With LDA, we obtain for Ba2SnTe3 (space group P-3m1) a mean electron mass of 0.24 m_e.
Calculations on BeAg2SiS4 (space group I-4) with r2SCAN yield a mean electron mass of 0.26 m_e.